Computed values

Within DFT (PBEsol), orthorhombic ordered Cd₀.₅Hg₀.₂₅Zn₀.₂₅Se₀.₂₅S₀.₇₅ (Pmm2) is found to have an effective mass of electrons of 0.07 m0.
Within hybrid DFT (HSE06), rhombohedral Pb₄SSe₄Sn (R3m) (remark: doubtful) is found to have an effective mass of electrons of 0.14 m0.